Task: estimate the r2SCAN result for InGa4N5 (space group P3m1).
Answer: volumetric mass density 6.33 g cm⁻³, ΔE vs. competing phases 55 meV per atom and cohesive energy (E_coh) 4.26 eV/atom

Q: What does r2SCAN give for NaTa3N4 (space group P63/mmc)?
A: The volumetric mass density is 11.49 g cm⁻³, the ΔE vs. competing phases is 179 meV per atom, the cohesive energy (E_coh) is 6.57 eV/atom and the total DOS at the Fermi energy is 0.50 per eV per atom.